Simulation summary

Crystal & Case & Functional & Remark & Isotropic ¹⁷O hyperfine coupling [MHz] & Principal ¹⁷O hyperfine value (smallest in size) [MHz] & Principal ¹⁷O hyperfine value (middle in size) [MHz] & Principal ¹⁷O hyperfine value (largest in size) [MHz] \\
\hline
amorphous In-Ga-Zn-O (In:Ga:Zn = 5:1:6) & O atom (neighbours Zn at 1.96 Å (which has 4 O), Zn at 1.96 Å (4 O), Zn at 1.98 Å (3 O), In at 2.16 Å (6 O); 3.08 Å from the defect) at an O vacancy with one H 4.0 Å away (charge 0; as H on metal; the missing O was bonded to 4 Zn; the metals nearest to the vacant site are Zn at 1.7 Å, Zn at 1.9 Å, Zn at 2.0 Å, In at 2.5 Å and Zn at 3.2 Å) & HSE06 on r²SCAN geometries & not checked against measurements; a learned potential made the glass; it may ionize in a larger cell; this form is never the stable one in HSE06 & -38.3 & -30.7 & -31.0 & -53.3 \\
amorphous In-Ga-Zn-O (In:Ga:Zn = 1:3:6) & O atom (neighbours Zn at 2.06 Å (which has 4 O), Zn at 2.08 Å (5 O), In at 2.11 Å (5 O), In at 2.14 Å (4 O); 2.78 Å from the defect) at an O vacancy holding one H (charge 0; as H on metal; the missing O was bonded to 3 In and 1 Zn; nearest metals Zn at 2.3 Å, In at 2.3 Å, In at 2.3 Å, In at 2.6 Å and In at 3.0 Å) & LAK on r²SCAN geometries & not checked against measurements; a learned potential made the glass; it may ionize in a larger cell; this form is never the stable one in HSE06 & -62.7 & -54.2 & -54.4 & -79.4 \\